{"compound": "α-cristobalite SiO2(101) with 4.9 single silanols per nm²", "system": "band of the Hf-O stretch of OH bonded to Hf (mixed with the bend of OH bonded to Hf; the 3rd highest in wavenumber of 3 such; 2 modes per cell) at the reacting site before the step Hf-O-H* + ZnEt2 → Hf-O-ZnEt* + C2H6 (earlier: HfCl4 binds at O-H and loses Cl as HCl, then H2O replaces the grafted group's Cl with OH, releasing HCl (three times)), 1.6 nm² cell", "method": "rev-vdW-DF2", "remark": "such values missed their lab check in r2SCAN+rVV10", "harmonic wavenumber (intensity-weighted mean) [cm-1]": 531}